At the r2SCAN level, Zr₈Pb₃C₇ (R3̄m) shows a magnetic moment of 0.00 μB per atom.
At the r2SCAN+rVV10 level, TlAgCd2As2S6 (I-42m) shows a magnetic moment of 0.00 μB per atom.
According to r2SCAN, RbMo2O4 (C2/c) has a magnetic moment of 0.00 μB per atom.
According to r2SCAN, Hg2Ti4N3 (P-3m1) has a magnetic moment of 0.00 μB per atom.